First-principles data

formula, space group, functional, effective e33 along the optimum direction [C m⁻²], largest longitudinal piezoelectric modulus d [pC/N], largest shear piezoelectric strain coefficient [pC/N], magnitude of the hydrostatic piezoelectric coefficient dh [pC/N], longitudinal g_max [mV m/N], largest squared thickness coupling factor [%]
SmCsSiS4, P212121, r2SCAN+rVV10 and r2SCAN, 0.01, 0.1, 2.2, 0.0, 1.3, 0.0
Y3TaO7, C2221, DFT (r2SCAN), 0.14, 0.8, 3.5, 0.0, 4.2, 0.0